Simulation summary

According to PET-OMat-S (machine-learned potential), CIn2V2 (P63/mmc) has an elastic constant C44 of 49.94 GPa, a Poisson's ratio (Hill average) of 0.254, a longitudinal speed of sound in a polycrystal of 5.182 km/s, a transverse speed of sound in a polycrystal of 2.977 km/s and an elastic Debye temperature of 392.4 K. At the PET-OMAD-S (machine-learned potential) level, K2Cu (P6/mmm) shows an elastic constant C44 of 9.38 GPa and a Poisson's ratio (Hill average) of 0.353. At the MACE-MPA-0 (machine-learned potential) level, LaOs2Ge2 (I4/mmm) shows an elastic constant C44 of 64.41 GPa, a Poisson's ratio (Hill average) of 0.271, a longitudinal speed of sound in a polycrystal of 4.237 km/s, a transverse speed of sound in a polycrystal of 2.374 km/s and an elastic Debye temperature of 292.9 K. According to PET-OMat-S (machine-learned potential), Mo4V9 (R-3m) has an elastic constant C44 of 56.96 GPa, a Poisson's ratio (Hill average) of 0.358, a longitudinal speed of sound in a polycrystal of 6.119 km/s, a transverse speed of sound in a polycrystal of 2.879 km/s and an elastic Debye temperature of 397.2 K. According to SOGGA, BeCd5Se4Te2 (P3m1) has an elastic constant C44 of 11.83 GPa, a Poisson's ratio (Hill average) of 0.390, a longitudinal speed of sound in a polycrystal of 3.413 km/s, a transverse speed of sound in a polycrystal of 1.449 km/s and an elastic Debye temperature of 160.7 K. At the SevenNet-0 (machine-learned potential) level, C2Y3 (R-3m) shows an elastic constant C44 of 11.34 GPa, a Poisson's ratio (Hill average) of 0.327, a longitudinal speed of sound in a polycrystal of 4.664 km/s, a transverse speed of sound in a polycrystal of 2.365 km/s and an elastic Debye temperature of 286.6 K. At the PET-OMat-S (machine-learned potential) level, BiCu2Sn (P-3m1) (P-3m1-type order, 25% pairs of dissimilar atoms) shows an elastic constant C44 of 29.21 GPa, a highest zone-centre vibration of the computed cell of 220.1 cm⁻¹, an energy relative to the P-3m1 order with 50% unlike pairs of -1.008 meV/atom, a Poisson's ratio (Hill average) of 0.347, a longitudinal speed of sound in a polycrystal of 3.268 km/s and a transverse speed of sound in a polycrystal of 1.581 km/s. According to MACE-MPA-0 (machine-learned potential), Mg2Cd3S2Te3 (R3m) has an elastic constant C44 of 10.46 GPa, a Poisson's ratio (Hill average) of 0.347, a longitudinal speed of sound in a polycrystal of 3.582 km/s, a transverse speed of sound in a polycrystal of 1.732 km/s and an elastic Debye temperature of 183.7 K. At the EAM (force field) level, CoNi5Pt (R3m) shows an elastic constant C44 of 62.23 GPa, a Poisson's ratio (Hill average) of 0.329, a longitudinal speed of sound in a polycrystal of 4.896 km/s, a transverse speed of sound in a polycrystal of 2.470 km/s and an elastic Debye temperature of 365.6 K. According to MACE-MPA-0+D3(BJ) (machine-learned potential), LaSiTe3 (P-31m) has an elastic constant C44 of 7.60 GPa and a Poisson's ratio (Hill average) of 0.283. According to MACE-MPA-0 (machine-learned potential), BaScAl2O6 (R-3) has an elastic constant C44 of 12.95 GPa, a Poisson's ratio (Hill average) of 0.346, a longitudinal speed of sound in a polycrystal of 5.940 km/s, a transverse speed of sound in a polycrystal of 2.885 km/s and an elastic Debye temperature of 391.1 K. At the SevenNet-l3i5 (machine-learned potential) level, As2KORbSc2 (I4mm) shows an elastic constant C44 of 11.17 GPa, a Poisson's ratio (Hill average) of 0.243, a longitudinal speed of sound in a polycrystal of 4.121 km/s, a transverse speed of sound in a polycrystal of 2.399 km/s and an elastic Debye temperature of 274.1 K. According to GGA-PBEsol, IrMoScTa (F-43m) (keeping the TiTaMoIr lattice) has an elastic constant C44 of 100.5 GPa, a Poisson's ratio (Hill average) of 0.314, a longitudinal speed of sound in a polycrystal of 5.419 km/s, a transverse speed of sound in a polycrystal of 2.819 km/s and an elastic Debye temperature of 377.6 K. At the PET-OMat-S (machine-learned potential) level, In2PAs (P-3m1) shows an elastic constant C44 of 6.80 GPa, a Poisson's ratio (Hill average) of 0.406, a longitudinal speed of sound in a polycrystal of 3.577 km/s, a transverse speed of sound in a polycrystal of 1.423 km/s and an elastic Debye temperature of 169.1 K. According to PET-OMat-S (machine-learned potential), VIr4Pd3 (I4/mmm) (on the lattice of VIr4Ni3) has an elastic constant C44 of 274.9 GPa, a Poisson's ratio (Hill average) of 0.312, a longitudinal speed of sound in a polycrystal of 6.289 km/s, a transverse speed of sound in a polycrystal of 3.288 km/s and an elastic Debye temperature of 465.9 K. According to SevenNet-0 (machine-learned potential), Cs2NaP (P63/mmc) has an elastic constant C44 of 10.09 GPa, a Poisson's ratio (Hill average) of 0.310, a longitudinal speed of sound in a polycrystal of 2.732 km/s, a transverse speed of sound in a polycrystal of 1.432 km/s and an elastic Debye temperature of 141.9 K. According to GGA-PBEsol, Sc2RhCu (Fm-3m) has an elastic constant C44 of 51.94 GPa, a Poisson's ratio (Hill average) of 0.341, a longitudinal speed of sound in a polycrystal of 5.298 km/s, a transverse speed of sound in a polycrystal of 2.604 km/s and an elastic Debye temperature of 342.8 K. According to MACE-MPA-0 (machine-learned potential), OsPd6Zn (P4/mmm) has an elastic constant C44 of 90.61 GPa, a Poisson's ratio (Hill average) of 0.323, a longitudinal speed of sound in a polycrystal of 4.660 km/s, a transverse speed of sound in a polycrystal of 2.383 km/s and an elastic Debye temperature of 322.1 K. At the SevenNet-l3i5 (machine-learned potential) level, CHfSiW (R3m) shows an elastic constant C44 of 75.13 GPa, a Poisson's ratio (Hill average) of 0.354, a longitudinal speed of sound in a polycrystal of 4.840 km/s, a transverse speed of sound in a polycrystal of 2.298 km/s and an elastic Debye temperature of 316.9 K. At the SevenNet-l3i5 (machine-learned potential) level, InAlPSb (P3m1) shows an elastic constant C44 of 21.00 GPa, a Poisson's ratio (Hill average) of 0.287, a Vickers hardness (empirical estimate) of 3.672 GPa, a longitudinal speed of sound in a polycrystal of 4.362 km/s, a transverse speed of sound in a polycrystal of 2.382 km/s and an elastic Debye temperature of 258.9 K. At the Stillinger-Weber (force field) level, HgSe4Zn3 (P-4m2) shows an elastic constant C44 of 26.40 GPa, a Poisson's ratio (Hill average) of 0.322, a longitudinal speed of sound in a polycrystal of 3.892 km/s, a transverse speed of sound in a polycrystal of 1.996 km/s and an elastic Debye temperature of 230.6 K. At the SevenNet-0 (machine-learned potential) level, Cs2O (cesium monoxide) (R-3m) (keeping the Rb2O lattice) shows an elastic constant C44 of 2.34 GPa, a Poisson's ratio (Hill average) of 0.348, a longitudinal speed of sound in a polycrystal of 2.191 km/s, a transverse speed of sound in a polycrystal of 1.057 km/s and an elastic Debye temperature of 109.9 K. According to PET-OMat-S (machine-learned potential), Al2C2Cr3Nb (P3m1) has an elastic constant C44 of 118.7 GPa, a Poisson's ratio (Hill average) of 0.227, a longitudinal speed of sound in a polycrystal of 7.291 km/s, a transverse speed of sound in a polycrystal of 4.335 km/s and an elastic Debye temperature of 621.6 K. At the MACE-MPA-0 (machine-learned potential) level, CdHgS4Zn2 (I-42m) shows an elastic constant C44 of 32.09 GPa, a Poisson's ratio (Hill average) of 0.328, a longitudinal speed of sound in a polycrystal of 4.175 km/s, a transverse speed of sound in a polycrystal of 2.112 km/s and an elastic Debye temperature of 247.1 K.